Computed values

compound; symmetry; system; method; remark; result
ordered Cd0.5Zn0.5In2O4; No. 12; neutral interstitial lithium (Li_{i}), 28 atoms/cell; hybrid DFT (HSE06); -; "computed largest Eg near the Fermi energy 1.500 eV; computed E_LUMO − E_HOMO 0.000 eV"
ordered HfSnS2.5Se1.5; No. 156; neutral vacancy on the sulfur sublattice (V_{S}) (site 5 of 5), 48-atom simulation cell, with respect to the elemental phases; r2SCAN+D3(BJ); -; ΔEf 4.65 eV
ordered Zr0.25Ti0.75N; No. 139; (100) surface, slab thickness = 10.8 Å; DFT (r2SCAN); -; computed band gap 0.00 eV
InAlN2; Pna21; (010) surface, 16.6 Å film; hybrid DFT (HSE06); -; surface energy per unit area 1.88 J m⁻²
Mg3Pt2PdGa3; No. 189; (10-10) surface, slab thickness = 12.0 Å; hybrid DFT (HSE06); doubtful; density of states within about 0.2 eV of the Fermi energy 0.299 states/eV per atom
AcTlI; -; 2D sheet; BEEF-vdW; -; CBM depth below vacuum 3.70 eV
EuI2; Pbca; neutral I vacancy (3-fold site), 24-atom cell; EV93; -; "M_tot per cell 57 μ_B; largest on-site spin moment 6.739 μ_B"
HfZrBiSb; No. 164; (11-20) surface, slab thickness = 8.2 Å; DFT-PBEsol; -; density of states within about 0.2 eV of the Fermi energy 0.746 states/eV per atom
NbCuAl; No. 107; (100) surface, slab thickness = 5.7 Å; HISS; doubtful: it includes the strain energy of another functional's geometry; surface energy per unit area 2.32 J m⁻²
Mg3CuAl3Ge2; P-62m; (10-10) surface, 11.6 Å film; PET-OMat-S (machine-learned potential); -; surface energy per unit area 0.75 J m⁻²
Ag2TeS2Se; Cmc21; (010) surface, 8.4 Å film; DFT-PBEsol; -; CBM depth below vacuum 4.22 eV
Sn2CN2O; Pccn; P substituting for N, 1 in 16; DFT (r2SCAN); -; "a-axis length 5.501 angstrom; unit-cell edge length b 13.64 angstrom; unit cell dimension c 5.674 angstrom; average distance from the dopant site to its nearest neighbor 1.664 angstrom; volumetric strain based on volume per atom 3.700 %"